Simulation summary

Q: What does B3LYP-D4/C-PCM with no outer waters give for the [Bi(C₂H₈NO)(OH)(H₂O)₅]3+ cation in aqueous media (distorted pentagonal bipyramidal, singlet, ligand bound by 1 alcohol OH, protonated at amine N and coordinated alcohol O; ligand, in any protonation state: ethanolamine)?
A: The highest harmonic wavenumber is 3842 cm-1.